Computed values

With DFT (PBEsol), we obtain for the neutral V_Sn defect (site 5 of 9) in ordered Sn₀.₉Si₀.₁ (Cm, No. 8) (30-atom supercell) a density of states within about 0.4 eV of the Fermi level of 0.307 states/eV per atom. Calculations on the (100) surface of ordered TiSi₀.₅Ge₀.₅ (C2/m, No. 12) (8.7 Å thick) with DFT (LDA) yield a surface energy of 1.36 J/m2. Calculations on BaSrAu₄O₈ (I4̄, No. 82) with PBE+D3 yield a mean electron mass of 2.52 m_e. Calculations on a 2D slab of Zn₂PI (R3m, No. 160) (4 monolayers) with rev-vdW-DF2 yield a hole mass (harmonic mean over directions) of 0.172 m_e. Calculations on a 2D slab of ReWS₄ (Pm, No. 6) (2 monolayers) with PBE+D3(BJ) yield a mean distance to the nearest neighbour of 2.391 Å, a height between the outermost atoms of 9.337 Å and a mean spacing of the layers of 6.047 Å. With HSE06@PBE, we obtain for a 2D slab of ordered Sb₂Se₁.₅Te₁.₅ (Cm, No. 8) (2 monolayers) (remark: doubtful) an electron affinity of 4.16 eV. Calculations on Zn₃CdSe₄O₁₂ (P1̄, No. 2) with PBE+D3 yield a mean electron mass of 0.66 m_e. With DFT (PBE), we obtain for the (110) surface of K2MgMnF6 (C2/m) (6.2 Å film) a mean distance to the nearest neighbour of 2.081 Å, a distance between the film's outermost nuclei of 5.700 Å and a shortest distance between two atoms of 1.904 Å. Calculations on the (100) surface of boron thiophosphate (I4̄, No. 82) (7.9 Å thick) with DFT (r2SCAN) yield an electron affinity of 3.51 eV. With DFT (r2SCAN), we obtain for CdMg₃S₂Se₂ (Cmm2, No. 35) (remark: doubtful: it includes the strain energy of another functional's geometry) an energy of formation of -1.37 eV/atom. With DFT (PBEsol), we obtain for the (010) surface of MgCd3S4 (P21/m) (3.8 Å film) a surface energy of 0.56 J/m2. Calculations on the (0001) surface of alpha-quartz SiO2 (P3121) (9.2 Å film) with DFT (PBE) yield an electron affinity of 4.83 eV. Experiment gives SiO2 (amorphous) an electron affinity of 0.9 eV (298 K). With LAK, we obtain for the (101̄1) surface of trigonal tellurium (P3₂21, No. 154) (8.4 Å thick) a work function of 4.58 eV. Experiment gives Te (A8, P3121) a work function of 4.76 eV (photoelectric). With DFT (PBE), we obtain for Sb substituting for Ge (site 1 of 2) in Ge (P43212) (1 in 24) a lattice constant a of 6.103 Å, a lattice constant c of 7.055 Å, a mean distance from the doped site to its 4 nearest neighbours of 2.725 Å and a change in volume per atom of 2.103 %. With optB88-vdW, we obtain for MoGeSi (Cmcm, No. 63) (remark: doubtful) a density of states within about 0.2 eV of the Fermi level of 0.142 states/eV per atom. Calculations on the (110) surface of chalcopyrite copper gallium diselenide (9.9 Å thick) with DFT (PBE) yield an ionization energy of 5.14 eV.